{"compound": "Tl/CdSe(000-1) interface", "method": "r²SCAN with HSE06 band edges", "remark": "this method failed a lab check: a barrier's change between two contacts on one III–V crystal; this method failed a lab check: a barrier's change between two nitrides or other such compounds on Si or Ge", "electron injection barrier [eV]": 0.03, "hole injection barrier [eV]": 1.38}
{"compound": "lanthanum impurity on the Ti site at the C49 TiSi2(010)/Si0.5Ge0.5(001) interface", "system": "1.62×10¹⁴ per cm²", "method": "DFT (r2SCAN)", "remark": "a lone dopant may differ; an idealized interface; this method failed its lab check", "substitutional impurity energy on the Ti site in the second atomic layer of C49-TiSi2, relative to the main interface site [eV]": 0.00, "site energy of the impurity at a bulk Ti lattice site in C49-TiSi2 with respect to the main interface site [eV]": 3.54}